Simulation summary

crystal  symmetry  case  theory  remark  ionization potential [eV]
orthorhombic manganese(II) selenite  No. 62  (100) surface, 6.0 Å thick  HSE06  not the ground state  6.93
orthorhombic ZrGe₂SiO₈  No. 65  (100) surface, 9.3 Å thick  PBE  -  6.83
Hg2SSe  P3m1  (11-20) surface, 4.3 Å film  PBEsol  -  5.50
trigonal GaAl₂P₃  No. 156  (112̄0) surface, 7.7 Å thick  PBEsol  -  5.64
orthorhombic Ga₃P₂As  No. 36  (110) surface, 11.4 Å thick  PBEsol  -  5.22
tetragonal niobium monophosphide  No. 109  (110) surface, 8.2 Å thick  r2SCAN+rVV10  -  4.01
MgSiO3  C2/m  (100) surface, 10.4 Å film  PBE  -  6.53
GeZrO4  P21/m  (010) surface, 3.7 Å film  PBE  -  7.64
trigonal lithium gallium disulfide  No. 164  (101̄0) surface, 18.3 Å thick  rSCAN  -  6.67
ordered Ga₀.₅Al₀.₅N  -  film with its surfaces parallel to the (112̄0) planes, thickness ~8 Å, Sc replacing the outermost Ga atoms  PBEsol  -  4.39
thallium indium sulfide-II  No. 166  (112̄0) surface, 7.7 Å thick  WC  -  5.44
germanium  -  (111) surface, hydrogen-terminated film, 13.0 Å thick  PBE+D3  -  4.39